DFT results

Q: What does derived from AMSET without the carriers' screening of phonons (r²SCAN's bands fitted to HSE06's, with spin-orbit coupling), and from the phonons' Boltzmann equation (r²SCAN+rVV10) give for Ga3Te2Se (space group Cmcm) (temperature: 300)?
A: The peak figure of merit with electrons at 900 K for the lattice scaled from 300 K is 0.54.

Task: estimate the derived from AMSET without the carriers' screening of phonons (r²SCAN's bands fitted to HSE06's, with spin-orbit coupling), and from the phonons' Boltzmann equation (r²SCAN) result for sulvanite Cu3NbTe4 (space group P-43m) (temperature: 300).
Answer: peak figure of merit with electrons at 900 K for the lattice scaled from 300 K 1.46

Q: What does derived from AMSET without the carriers' screening of phonons (r²SCAN's bands fitted to HSE06's, with spin-orbit coupling), and from the phonons' Boltzmann equation (r²SCAN+U) give for Ca2W3O8 (space group Cm, #8)?
A: The peak figure of merit with electrons at 900 K for the lattice scaled from 300 K is 0.060.

Q: What does derived from AMSET without the carriers' screening of phonons (r²SCAN's bands fitted to HSE06's, with spin-orbit coupling), and from the phonons' Boltzmann equation (r²SCAN+rVV10) give for ordered SnSe0.5S0.5 (space group Pmc21, #26) (temperature: 300)?
A: The peak figure of merit with electrons at 900 K for the lattice scaled from 300 K is 1.27.

Q: What does derived from AMSET without the carriers' screening of phonons (r²SCAN's bands fitted to HSE06's, with spin-orbit coupling), and from the phonons' Boltzmann equation (r²SCAN) give for TlScSe2 (space group P63/mmc, #194) (temperature: 300)?
A: The peak figure of merit with electrons at 900 K for the lattice scaled from 300 K is 1.27.

Task: estimate the derived from AMSET without the carriers' screening of phonons (r²SCAN's bands fitted to HSE06's, with spin-orbit coupling), and from the phonons' Boltzmann equation (r²SCAN) result for ordered Hg0.5Zn0.5Se (space group I-42d, #122).
Answer: peak figure of merit with electrons at 900 K for the lattice scaled from 300 K 0.73

Task: estimate the derived from AMSET without the carriers' screening of phonons (r²SCAN's bands fitted to HSE06's, with spin-orbit coupling), and from the phonons' Boltzmann equation (r²SCAN+U) result for Zn2Mo3O8 (space group P63mc, #186).
Answer: peak figure of merit with electrons at 900 K for the lattice scaled from 300 K 0.030

Q: What does derived from AMSET without the carriers' screening of phonons (r²SCAN's bands fitted to HSE06's, with spin-orbit coupling), and from the phonons' Boltzmann equation (r²SCAN) give for Cs2BiVO6 (space group Pnma, #62) (temperature: 300)?
A: The peak figure of merit with electrons at 900 K for the lattice scaled from 300 K is 0.36.